First-principles data

| Compound | Space group | Case | Functional | Remark | Result |
|---|---|---|---|---|---|
| diamond cubic Si | Fd-3m, no. 227 | oxygen interstitial paired with substitutional nitrogen, charge +1, Cs symmetry, local vibrational mode: the 3rd highest of 3 | DFT (r2SCAN) | - | angle of the mode eigenvector to a ⟨110⟩ axis at the defect's nitrogen atom 8 degrees |
| diamond (C) | - | interstitial carbon paired with interstitial carbon, charge +1, C2h symmetry, local vibrational mode: the 3rd highest of 5 found about its light atoms, shared by the defect's C and C | DFT (r2SCAN) | the defect has a further local mode, which wasn't calculated | angle between ⟨110⟩ and the displacement of the other of the two C atoms in the defect 1 degrees |
| bixbyite In2O3 | Ia-3 | N on O's site next to Si on In's site, charge 0, C1 symmetry, local vibrational mode: the 3rd highest of 7 found about its light atoms | DFT (r2SCAN) | the structure may be metastable in r2SCAN | angle of the mode eigenvector to a ⟨110⟩ axis at the defect's silicon atom 15 degrees |